ordered Ga<sub>0.5</sub>Al<sub>0.5</sub>Sb [P-4m2], interstitial potassium atom, atomically ordered alloy
functional: r2SCAN+rVV10 with HSE06 band edges
remark: a lower state may be missing
highest stable defect charge state: 1 e
lowest stable net charge: 0.00 e

monoclinic ZrO<sub>2</sub>, iridium-for-zirconium substitution, spin state with total moment 1 μB for defect charge 0 and 0 μB for defect charge -1
functional: DD-r2SCAN
(0/-1) level relative to the valence band maximum: 2.97 eV
(0/-1) level's depth below the conduction band minimum: 3.04 eV

Ga_As near the Al<sub>2</sub>O<sub>3</sub>/In<sub>0.5</sub>Ga<sub>0.5</sub>As(001) heterointerface on the cation-terminated face, IF 1, upper cation-terminated (001) In<sub>0.5</sub>Ga<sub>0.5</sub>As face against Al<sub>2</sub>O<sub>3</sub>, depth 5.0 Å in In<sub>0.5</sub>Ga<sub>0.5</sub>As, NN: 2 Ga, 2 In
functional: r²SCAN
remark: one site in one model; the same calculation in HSE06 missed its lab check
spacing of the (q/q−1) and (q+1/q) charge transition levels, U_eff = ε(q/q−1) − ε(q+1/q), at q = 0: 0.94 eV
spacing of the (q/q−1) and (q+1/q) charge transition levels, U_eff = ε(q/q−1) − ε(q+1/q), at q = -1: 0.36 eV

bare (0001)-oriented β-Si<sub>3</sub>N<sub>4</sub> surface, O atom (in C3H7O; bonded to C, and to Si of the surface) of reacted AlMe2(OiPr) (split into Al (on N), 2 × CH3 (on Si) and C3H7O (on Si)), coverage = 0.67/nm2
functional: r2SCAN+rVV10
remark: the surface is metastable, as it has a lower form; other products may be lower
r(O-C): 1.44 Å
oxygen–silicon bond distance to the surface: 1.62 Å
Δz above the uppermost heavy atom of the adsorbate-free surface: 1.2 Å

H<sub>3</sub>PO<sub>4</sub> attack on a Sn(OH)<sub>2</sub>F-OSn(OH)<sub>3</sub> cluster representing SnO<sub>2</sub> with Sn–O bond rupture in aqueous medium, 3 extra explicit H2O, [etchant] = 1 M, incoming ligand coordinates to the metal first
functional: PBE0-D3(BJ)/SMD//B3LYP-D4
remark: this method missed its lab check; rough, as its top isn't a saddle; the metal has fewer neighbors than in many solids, so may react far more easily than its film; the metal may hold too few waters; ωB97M-V's barriers on metals are below measured ones; forms with a further bridge, which can be much lower, were left out
Δ‡G at 25 °C (greatest increase from the reactants or any preceding local minimum): 54.2 kJ/mol
log₁₀(k<sub>TST</sub>/s⁻¹) per bond (25 °C, [etchant] = 1 M): 3.3

reaction Rh(acac)(CO)2* + H* → Rh(CO)2* + Hacac* on Rh(100), Hacac: acetylacetone (enol), acac: acetylacetonate
functional: r2SCAN+rVV10//rev-vdW-DF2
remark: this method puts whole depositions too far uphill
ΔE of reaction with adsorbates at infinite separation: 0.25 eV

perovskite SrZrO3 with 2 Ta for Zr and 1 Sr vacancy in 8 formula units, lowest arrangement found, stress-free, space group P1
functional: r2SCAN+rVV10
remark: not checked against measurements
theoretical energy band gap: 3.91 eV

reaction SiF<sub>3</sub>(SiH<sub>3</sub>) + S(O)<sub>2</sub>(OH)(OOH) → SiF<sub>3</sub>(OSiH<sub>3</sub>) + H<sub>2</sub>SO<sub>4</sub> in aqueous solution, un-ionized molecules at 1 M in pure water, without explicit solvation
functional: LC-ωPBE-D3(BJ)/SMD//B3LYP-D4
remark: checked against only a few measurements
ΔG of reaction (25 °C): -548.9 kJ/mol